DFT results

Cu3Al [Pmmn], randomly placed Cu vacancies, 6.2 per 100 lattice sites, or 8% of the Cu sites
functional: DFT (PBEsol)
remark: a cell changed shape, which a film might not allow
volumetric mass density: 7.15 g/cm³
volume change relative to the perfect crystal with the same number of lattice sites (uncertainty at least 0.5 percentage points): -1.6 %

bare Mo(110) surface, C atom (bonded to H, 2 C and Ru; one of 3 alike) of intact adsorbed (2,4-dimethylpentadienyl)(ethylcyclopentadienyl)ruthenium, surface coverage 0.89 nm⁻²
functional: r²SCAN ΔSCF on r²SCAN+rVV10 geometries
remark: not checked against measurements; partly dissociated, with a bond stretched by over 18%
core-level C 1s binding-energy shift (relative to C bonded to H, 2 C and Ru in gaseous Ru(EtCp)(dmpd), 1.43, 1.43 and 2.22 Å from its heavy neighbours, after adding the adsorbate-free surface's work function): -0.95 eV
initial-state part of the C 1s shift (relative to C bonded to H, 2 C and Ru in gaseous Ru(EtCp)(dmpd), 1.43, 1.43 and 2.22 Å from its heavy neighbours, after adding the adsorbate-free surface's work function): 1.29 eV
final-state (screening) part of the C 1s shift (relative to C bonded to H, 2 C and Ru in gaseous Ru(EtCp)(dmpd), 1.43, 1.43 and 2.22 Å from its heavy neighbours, after adding the adsorbate-free surface's work function): -2.24 eV